ordered Sc0.25In0.25Ga0.5N (P3m1) by DFT-PBEsol (remark: without LO-TO splitting) -> top zone-centre optical mode 678 cm⁻¹
LaCdSi (Cmcm) by AM05 -> near-Fermi-level density of states (DOS, window half-width ≈ 0.4 eV) 0.635 states/eV per atom